Computed values

crystal & system & method & remark & result \\
\hline
bare TiN(100) & Mo(CO)6 adsorbed on a full inhibitor layer of iodoethane (bound by EtI → C2H5* + I*; 1.7 per nm²), less one molecule per cell,, 1.78 nm² cell, gas at 10 Pa & transition-state theory on rev-vdW-DF2//r2SCAN+rVV10 & not checked against measurements; its electronic state is in doubt; with estimated vibrations & log10 of the equilibrium fractional coverage by the intact molecule at 250 °C, ignoring reactions -5.3 \\
pristine Ru(0001) & tricarbonyl(trimethylenemethane)ruthenium adsorbed on a full inhibitor layer of 1-octanethiol (bound by OctSH → C8H17S* + ½ H2; 5.7 per nm²), surface cell area 1.57 nm² & r2SCAN+rVV10 & - & d_min(O_molecule–H_inhibitor) 2.63 Å; height of the precursor's Ru relative to the undisturbed layer's topmost non-H atom 3.8 Å; Bader net charge of the adsorbate -0.02 e \\
methylated amorphous SiO2 (a model of SiOCH), with 2.8 Si-CH3 and 1.4 OH per nm² & reaction O-[C3H9Si]* + Mn(iPr-amd)2 → O-Mn(iPr-amd)* + [C3H9Si]iPr-amd (Mn(iPr-amd)2 = bis(N,N'-diisopropylacetamidinato)manganese) at a full inhibitor layer of (dimethylamino)trimethylsilane (bound by SiMe3(NMe2) + H* → SiC3H9* + C2H7N; 0.7 per nm²), 1.45 nm² cell, gas at 10 Pa & transition-state theory on r2SCAN+rVV10 & not checked against measurements; one patch of a glass that a learned potential made; the slab may have a lower form; with estimated vibrations & lg(r_net / s⁻¹) per site, competing pathways excluded, T = 150 °C -21.6; lg(r_net / s⁻¹) per site, competing pathways excluded, T = 250 °C -18.8; lg(r_net / s⁻¹) per site, competing pathways excluded, T = 350 °C -16.8 \\
bare amorphous HfO2 & reaction [C6H7N]* + HfCl4 → [C6H7N]·HfCl4* at a full inhibitor layer of aniline (bound by aniline → C6H6N* + H*; 1.7 per nm²), 1.19 nm² cell & r2SCAN+rVV10 & not checked against measurements; one patch of a glass that a learned potential made & energy of the adsorbed products relative to the separated reactants -1.72 eV; reaction energy from the separated reactants to the separated products 1.20 eV \\